Crystal	Symmetry	Case	Theory	Remark	Result
Ba2MgSe2I2	I4/mmm	-	DFT (PBEsol)	-	elastic stiffness c13 17.18 GPa; elastic stiffness c33 56.30 GPa; elastic stiffness c44 9.37 GPa; ν (Hill average) 0.293; aggregate compressional wave velocity VP 3.265 km s⁻¹; polycrystalline transverse sound velocity 1.767 km s⁻¹
C16 Zr2Ni	No. 140	-	r2SCAN meta-GGA	-	lowest ω_opt(Γ) (< 0 if imaginary) 122.9 cm⁻¹
Ga5N3PAs	Imm2	-	DFT (PBEsol)	-	polycrystalline transverse sound velocity 3.378 km s⁻¹; Debye temperature (elastic) 456.6 K
rhombohedral CaLaAsTe	No. 160	at the lattice parameters of CaLaAsSe	DFT (PBEsol)	-	theoretical direct band gap 1.008 eV
CrSnO4	Cmmm	-	DFT-LDA	-	maximum local spin moment 2.203 μB
orthorhombic ordered Mg0.5Cd0.5As2	No. 22	-	DFT-LDA	-	V/N 23.3 Å^3/atom
tetragonal TiNbMoZn	No. 99	uniaxially strained by -3% along [001], zero transverse strain	PET-OMat-S (machine-learned potential)	without LO-TO splitting	highest-frequency Γ mode without LO–TO splitting 278 cm⁻¹
Hg2Cd2Se3Te	Pm	+0.75% biaxial strain in the (100) plane	r2SCAN meta-GGA	-	unit-cell parameter a 7.187 Å; length of lattice vector b 4.460 Å; c-axis length 7.740 Å; mass density 6.629 g/cm3; ⟨dNN⟩ 2.689 Å; shortest Se nearest-neighbour distance 2.644 Å
cubic MgTiIrGa	No. 216	-	MACE-MPA-0 (machine-learned potential)	-	ΔHf -0.53 eV atom⁻¹
tetragonal Nb2MoZn	No. 123	-	BLYP	-	D(E) averaged from about 0.2 eV below to about 0.2 eV above EF 0.594 states/eV per atom
rhombohedral ordered Mg0.8Zn0.2Te	No. 160	-	DFT (PBEsol)	-	ΔHf -0.73 eV atom⁻¹
rhombohedral CaMnSi2O6	No. 148	uniaxial strain ∥ [11-20]: -3%	SevenNet-l3i5 (machine-learned potential)	-	lowest ω_opt(Γ) (< 0 if imaginary) 111.5 cm⁻¹
monoclinic RbLiZnS2	No. 15	under biaxial strain of +1.5% in the (100) plane	r2SCAN meta-GGA	-	d_max from Zn to its first coordination shell 2.387 Å; out-of-plane strain normal to (100) -1.515 %
monoclinic Mg2CdTe3	No. 9	-	SevenNet-0 (machine-learned potential)	-	V/N 35.0 Å^3/atom
MgPtGa3	I4mm	-	HSE06 hybrid DFT	-	theoretical VBM–CBM gap 0.00 eV
CoBi2O6	P-31m	+2.4% uniaxial strain along [0001], other dimensions held	HSE06 hybrid DFT	-	net spin moment 0.33 μB/atom